Computed values

CoS₂C₂N₂ (C2/m) / r2SCAN+U / modulus of rigidity (G): 11 GPa / Young modulus: 28 GPa
In₃La₂Ca (P3̄m1) / r2SCAN+rVV10 / modulus of rigidity (G): 24 GPa / Young modulus: 62 GPa
GaNi₂Li (I4/mmm) / r²SCAN / modulus of rigidity (G): 64 GPa / Young modulus: 165 GPa
CrCaF₆ (R3̄) / r2SCAN+U / modulus of rigidity (G): 16 GPa / Young modulus: 33 GPa
Rh₄ThB₄ (P4₂/nmc) / r²SCAN / modulus of rigidity (G): 99 GPa / Young modulus: 262 GPa
AlAg (P6̄m2) / r²SCAN / modulus of rigidity (G): 42 GPa / Young modulus: 110 GPa
Be15MoO16 (Cm) / r²SCAN / modulus of rigidity (G): 129 GPa / Young modulus: 321 GPa
Ga₈MnV (Pm3̄m) / r²SCAN / modulus of rigidity (G): 65 GPa / Young modulus: 157 GPa
GaPdY (Pnma) / r²SCAN / modulus of rigidity (G): 28 GPa / Young modulus: 78 GPa
Hf₆N₅ (C2/m) / r²SCAN / modulus of rigidity (G): 136 GPa / Young modulus: 344 GPa
AlFeSc (Amm2) / r²SCAN / modulus of rigidity (G): 70 GPa / Young modulus: 170 GPa
Ni₂SrSi (Pmmn) / r²SCAN / modulus of rigidity (G): 32 GPa / Young modulus: 85 GPa
SrGaAlTe4 (I222) / r2SCAN+rVV10 / modulus of rigidity (G): 18 GPa / Young modulus: 45 GPa
InCu₃Te₄ (P4̄m2) / r2SCAN+rVV10 / modulus of rigidity (G): 14 GPa / Young modulus: 40 GPa
Fe₄Ba₄O₁₁ (Cmmm) / r²SCAN / modulus of rigidity (G): 55 GPa / Young modulus: 142 GPa
Hf5TaC6 (C2/m) / r²SCAN / modulus of rigidity (G): 210 GPa / Young modulus: 498 GPa